Compound  Space group  Case  Functional  Remark  Result
Pt4PbBi2Sb  Pmm2, no. 25  +1.5% biaxial strain in the (001) plane  PBE  -  longest distance from Pb to its first shell of neighbours 2.927 Å; strain normal to the (001) plane -1.782 %
indium monosulfide  Pnma, no. 62  -  WC  doubtful: it includes the strain energy of another functional's geometry  energy relative to the Pnnm structure 91.44 meV/atom